r2SCAN+rVV10 gives gadolinium-doped ZrO₂, antipolar orthorhombic phase (Pbca), 6.25% of cation sites doped, 1.56% of oxygen sites vacant as compensation (on a (001) polar-phase template at -2% epitaxial strain, in its own energetically favored orientation, one Zr₃₀Gd₂O₆₃ quasirandom configuration) an ECN(Gd) of 6.4, an average length of bonds to Gd of 2.293 Å, an ECN(Zr) of 6.7, an average length of bonds to Zr of 2.147 Å, an ECN(O) of 3.4 and an average length of bonds to O of 2.150 Å.